formula, method, remark, result
R-3m PdCoO2 (0001)/P213 RuSi (100), r2SCAN+rVV10, this method failed a lab check: work of separation, interfacial work of separation 4.69 J m-2
R-3 MnTiO3 (01-12)/P63mc AlN (11-20) stack, r2SCAN+rVV10 with HSE06 band edges, -, valence band offset ΔEv (positive if lower in the substrate) 0.69 eV; conduction band offset ΔEc (positive if lower in the substrate) -1.59 eV
I4/mcm Ta2Ni(110) on P63/mmc LaSeF(0001), r2SCAN+rVV10, -, shortest interatomic distance across the interface 2.54 angstrom; interface dipole Δ -0.73 eV
P63/mmc Ti2AlN (0001)/P-3m1 Rb2PtC2 (11-20), r2SCAN+rVV10, this method failed a lab check: work of separation, interfacial work of separation 1.65 J m-2
amorphous Ta0.7Mg0.3O2.05/1L-WSe2, r2SCAN with hybrid band edges, a learned potential made the glass; this method failed its lab check, electron barrier height 0.788 eV; hole barrier height 3.415 eV
I4/mmm Sm2O2Te (101)/P42/mnm MgH2 (110) stack, r2SCAN+rVV10 with HSE06 band edges, 4f levels left out, valence band offset ΔEv (positive if lower in the substrate) 2.07 eV; conduction band offset ΔEc (positive if lower in the substrate) -0.79 eV
junction between β-Ga2O3 and β-AlGaO3 on a (−201) β-Al0.75Ga1.25O3 substrate, a dielectric-dependent hybrid + SOC, this method failed a lab check: barrier for holes, valence band offset ΔEv (positive if lower in the second layer) 0.206 eV
P-3m1 HfSe2(0001) on P42/mnm MgH2(110), r2SCAN+rVV10 with HSE06 band edges, -, valence band offset ΔEv (positive if lower in the substrate) 1.37 eV; conduction band offset ΔEc (positive if lower in the substrate) -2.51 eV